Computed values

According to harmonic transition-state theory on rev-vdW-DF2, the surface reaction Ir(CH₂CHCH₂)(CO)₃_ads → Ir(CO)₃_ads + CH₂CHCH₂_ads on Ir(111) with an O precoverage of 7.4 × 10¹⁴ atoms/cm² (surface cell area 1.61 nm²) (remark: this method missed its lab check on clean surfaces' barriers; the barrier may be far too high, as the path may not begin at the reactant's lowest pose; a lower path, on which other bonds change too, may exist; may be too fast, as any rise to the separated fragments isn't counted) has a log10 of the reactive sticking coefficient at 300 °C, neglecting site blocking by the layer of -0.4.

According to harmonic transition-state theory on optB88-vdW//rev-vdW-DF2, the reaction MoO2I2* → MoO2I* + I* on Mo(110) precovered with 14.3 Al per nm² (1.12 nm² cell) (remark: the same calculation in rev-vdW-DF2 missed its lab check on clean surfaces' barriers; may be too fast, as any rise to the separated fragments isn't counted) has a log10 of the reactive sticking coefficient at 300 °C of 0.0.

According to harmonic transition-state theory on RPBE//rev-vdW-DF2, the reaction N₂O* → NO* + N* on Ru(0001) precovered with 0.6 p-cymene per nm² (1.59 nm² cell, cymene: p-cymene) (remark: any barrier to entering the layer is left out) has a log10 of the reactive sticking coefficient at 300 °C, neglecting site blocking by the layer of -2.2.

At the harmonic transition-state theory on rev-vdW-DF2 level, CH₃CH₂I(ads) → C₂H₅(ads) + I(ads) on Rh(111) at a Cl precoverage of 6.0 nm⁻² (surface cell area 1.01 nm²) (remark: this method missed its lab check on clean surfaces' barriers; any barrier to entering the layer is left out) shows a log10 of the reactive sticking coefficient at 300 °C, neglecting site blocking by the layer of -3.2.